Calculated properties

At the hybrid DFT (HSE06) level, a V_O–2H complex near the SiO₂/4H-SiC(112̄0) interface (0.6 Å deep in a-SiO₂, measured from interface 1) (remark: one site in one model; the passivant doesn't stay bonded at the defect; the defect moves or rebonds away from this site; this method missed its lab check) shows an isotropic Si-29 hyperfine coupling of the atom with the most spin (charge state +1) of -534.1 MHz.
According to hybrid DFT (HSE06), an O vacancy near the interface of nitrided SiO2 on Si0.75Ge0.25(110) strained to Si (a-SiO₂ side, 3.4 Å from interface 1, site with 2 Si nearest neighbors) (remark: one site in one model; this method missed its lab check) has an isotropic Si-29 hyperfine coupling of the atom with the most spin (charge state +1) of -1208.8 MHz.